Formula, Space group, System, Theory, Remark, Result
Zr2Co2Cu, "Immm, orthorhombic", -, DFT (r2SCAN), -, volume 15.2 A^3/atom
RhPdP, "P4/nmm, tetragonal", -, DFT (PBEsol), -, E_f -0.68 eV per atom
Fe2P2O7, P21/c, -, HISS, -, largest local magnetic moment (spin contribution) 3.629 μB
BaAg2C2O6, P-3, -, rev-vdW-DF2, doubtful, hole effective mass (harmonic mean over directions) 2.959 m0
Ba2PdO3, "Immm, orthorhombic", -, DFT (PBEsol), -, average DOS within approximately ±0.2 eV of the Fermi level 0.156 states/eV per atom
RbCuCaS2, Cmme, -, AM05, -, E_f -1.12 eV per atom
PdSi, "Pm-3m, cubic", -, PET-OMat-S (machine-learned potential), -, elastic-constant Debye temperature TD 205.2 K
ordered MnGaAl0.5In0.5, "Pmm2, orthorhombic", "Pmm2 site ordering, fraction of unlike pairs = 100%", DFT (PBEsol), -, average DOS within approximately ±0.4 eV of the Fermi level 0.573 states/eV per atom; spin polarisation near the Fermi level -8.58 %; largest local magnetic moment (spin contribution) 1.610 μB; ΔE relative to the Amm2 configuration 1.337 meV/atom
CsPo, "Pbam, orthorhombic", biaxially strained by +1% in the (001) plane, DFT (r2SCAN), -, calculated direct band gap 0.997 eV
Y2Sc2BiS3, "Cmmm, orthorhombic", -, PET-MAD-S 1.6 (machine-learned potential), -, GH 48.34 GPa; E_Hill 122.0 GPa; isotropic Poisson ratio (VRH) 0.261; longitudinal wave speed cL in a polycrystal 5.232 km/s; shear sound speed (polycrystalline) 2.974 km/s; elastic-constant Debye temperature TD 352.6 K
W6Ni7, R-3m, +1.5% biaxial strain in the (0001) plane, DFT-LDA, -, calculated band gap 0.00 eV
RbTlSc2S4, "P-6m2, hexagonal", -, PET-MAD-S 1.6+D3(BJ) (machine-learned potential), -, bulk modulus K 52 GPa